DFT results

Q: What does rVV10 give for a two-dimensional crystal of CdI2-type VBr2 (4-layer stack) (remark: not the ground state)?
A: The magnetic moment is 1.00 μB per atom.

Task: estimate the HSE12s result for the (110) surface of Y3Co2Ni [P4/mmm] (7.0 Å film).
Answer: magnetic moment 0.39 μB per atom

Q: What does HISS give for a (001) surface slab of Co5Ni2 (slab thickness ca. 11 Å, Miller indices {210} referred to the underlying cubic lattice) (remark: doubtful: the run may have ended in a false, metastable or unconverged electronic or spin state)?
A: The magnetic moment is 1.57 μB per atom.

Q: What does r2SCAN+rVV10 give for a two-dimensional crystal of Ti2ZrMoTe8 [P2/m] (2-layer stack) (remark: not the ground state)?
A: The magnetic moment is 0.19 μB per atom.

Q: What does r²SCAN give for an IrCo2(11-20) slab [P-6m2] (film thickness 6.5 Å) (remark: not the ground state)?
A: The magnetic moment is 1.57 μB per atom.

Task: estimate the GGA-PBEsol result for a Cr2CoB2(101) slab [P4/mbm] (film thickness 5.2 Å) (remark: doubtful).
Answer: magnetic moment 0.18 μB per atom

Task: estimate the BEEF-vdW result for Mo2NbVSe8 [Pmm2].
Answer: magnetic moment 0.06 μB per atom

Task: estimate the LDA result for PtCo8 [I4/mmm].
Answer: magnetic moment 1.43 μB per atom